AlB2-type MnB₂, [1-100] axis strained by +1.5%, remaining dimensions unchanged
functional: MACE-MPA-0 (machine-learned potential)
maximum phonon frequency at Γ (simulation cell): 849.5 cm^-1
E_strain: 2.738 meV/atom
uniaxial stress σ (positive in tension): 8.045 GPa

Zr₃Te (Pm-3n, No. 223)
functional: DFT-LDA
DOS within ~0.2 eV of EF: 1.328 states/eV per atom

CaGa₆ (P4/mmm, No. 123)
functional: BLYP
calculated band gap Eg: 0.00 eV

TaMnFeSn (F-43m, No. 216)
functional: HSE
V/N: 14.0 Å³ per atom

scheelite CaWO₄, shear strain of +1.5% between the [001] and [110] directions
functional: HSE
calculated lowest direct bandgap: 5.708 eV

CsTlTe (P3m1, No. 156)
functional: GGA-PBEsol
mean electronic dielectric constant ε∞: 7.160
orientationally averaged refractive index in the long-wavelength limit: 2.676

LaHf₂Hg₃In₆ (C2/m, No. 12)
functional: r²SCAN
lowest zone-center optical phonon frequency (negative if imaginary): 39.95 cm^-1

NiLi₃ (P4/mmm, No. 123)
functional: HSE
remark: doubtful: it relaxed to a cell whose proportions differ from the given one's by over 8%
bulk elastic modulus: 27 GPa

LaTiSiGe₂ (I-4m2, No. 119)
functional: PET-OMat-S (machine-learned potential)
remark: without LO-TO splitting
ω_max(Γ): 279 cm^-1

Mo₂Co₃Pt (P-6m2, No. 187)
functional: GGA-PBEsol
V/N: 12.8 Å³ per atom

ordered CsMgP₀.₅As₀.₅ (P4mm, No. 99)
functional: r²SCAN
E_form: -0.81 eV atom⁻¹

Mg2CdZnO4 (R3m)
functional: evGW0@r2SCAN
calculated band gap Eg: 3.54 eV

RbMgSbCl₆ (P312, No. 149)
functional: TASK
remark: doubtful
average electron effective mass: 2.81 m_e

TaW₅Li₄ (Cmmm, No. 65)
functional: r²SCAN
density: 11.72 g cm⁻³
average nearest-neighbor distance ⟨dNN⟩: 2.702 Å
unit-cell edge length a: 4.512 Å
unit cell dimension b: 15.72 Å
c: 4.507 Å
average bond length from Ta to its 8 closest atoms: 2.684 Å

ordered MgIn₁.₅Ga₀.₅O₄ (R-3m, No. 166), biaxially strained by -3.6% in the (11-20) plane, cell otherwise fixed
functional: TASK
calculated band gap Eg: 4.25 eV

ordered Ta₀.₇₅Nb₀.₂₅W (P4/mmm, No. 123)
functional: DFT-LDA
V/N: 16.3 Å³ per atom

Y₂S₂Te (P-3m1, No. 164)
functional: GGA-PBEsol
remark: without LO-TO splitting
ω_max(Γ): 290 cm^-1

BiSbSTe2 (C2/m)
functional: rVV10
bulk elastic modulus: 33 GPa

TbCo₂B₂ (I4/mmm, No. 139)
functional: MACE-MPA-0 (machine-learned potential)
remark: not the ground state
E_form: -0.57 eV atom⁻¹

SrPdAl₃ (I4mm, No. 107), shear strain of +3.38% between the [001] and [110] directions
functional: r²SCAN
DOS within ~0.2 eV of EF: 0.415 states/eV per atom
E_strain: 3.100 meV/atom
shearing stress (τ): 1.449 GPa

ordered Mg₀.₈Zn₀.₂S₀.₄Se₀.₆ (Imm2, No. 44), -1.5% biaxial strain parallel to (001)
functional: r²SCAN
unit-cell edge length a: 4.023 Å
unit cell dimension b: 20.13 Å
c: 5.884 Å
density: 3.232 g cm⁻³
average nearest-neighbor distance ⟨dNN⟩: 2.442 Å
shortest bond length from Se to its first coordination sphere: 2.469 Å

PtNi₂Co₃ (P4/mmm, No. 123), keeping the PtNi₂Al₃ lattice
functional: BEEF-vdW
magnetic moment: 1.20 μB per atom

ZrCuSn (P6₃mc, No. 186)
functional: PET-OMat-S (machine-learned potential)
lowest zone-center optical phonon frequency (negative if imaginary): 95.03 cm^-1

SrLi₄P₂ (R-3m, No. 166)
functional: r²SCAN
E_form: -0.97 eV atom⁻¹